Computed values

[PBEsol on HSE06 geometries] HfO4Zr (#7), Y dopant on a Hf site (Y_Hf), polar orthorhombic phase, Hf and Zr in alternate (001) planes, charge +1, spin 1, about C1 symmetry, nucleus: O with 2 Hf at 2.14 to 2.20 Å, 1 Zr at 2.32 Å and 1 O at 2.36 Å, with the most spin (remark: a lower, rearranged state exists; the defect's images may have set the spin's place): isotropic ¹⁷O hyperfine coupling a = -14.3 MHz, axial ¹⁷O hyperfine coupling b (A∥ = a + 2b) = -35.0 MHz, quadrupole coupling eQVzz/h of ¹⁷O = -6.21 MHz, net spin on the atom (in its Voronoi cell) = 0.481 electrons
[PBEsol on HSE06 geometries] sapphire (Al2O3), O vacancy next to a Hf dopant on an Al site (V_O–Hf_Al), charge -1, spin 1, about C1 symmetry, nucleus: O with 4 Al at 1.82 to 1.97 Å, 3.15 Å from the atom with the most spin (remark: the ground state is unsure): isotropic ¹⁷O hyperfine coupling a = -25.1 MHz, axial ¹⁷O hyperfine coupling b (A∥ = a + 2b) = -3.01 MHz, quadrupole coupling eQVzz/h of ¹⁷O = 2.02 MHz, net spin on the atom (in its Voronoi cell) = 0.053 electrons